First-principles data

Crystal, Case, Functional, Remark, Hafnium 4f7/2 core-electron binding energy shift (ΔCEBE) from the same level in the substrate [eV]
"(001) facet of monoclinic-phase HfO2, fluorinated to 7.6 bridging F per nm²", "surface Hf atom (bonded to 4 O and 2 F, and to Cl of the adsorbate; 1.1 Å below the adsorbate-free surface's top heavy atom) beside reacted SiCl4 (split into Cl3Si (on Hf and O) and Cl (on Hf)), adsorbate coverage of 0.95 per nm²", PBEsol ΔSCF on r2SCAN+rVV10 geometries, "its lab check passed, but had no case like this; one of several forms of this termination; the surface is metastable, as it has a lower form; other products may be lower; less sure for a transition metal in a compound", 0.10